Computed values

| crystal | space group | method | absorption of a small sphere in water (400 to 700 nm) [μm²/μm³] | absorption of a small sphere in water (700 to 1350 nm) [μm²/μm³] |
|---|---|---|---|---|
| La4AgAuN | Cmcm | r2SCAN | 28 | 7.8 |
| P5Sc6Se | C2/m, No. 12 | r2SCAN | 12 | 4.5 |
| Ag2Au8Y | C2/m, No. 12 | r2SCAN | 24 | 3.3 |
| AgGe3La2Pt4 | P-4m2, No. 115 | r2SCAN | 18 | 7.5 |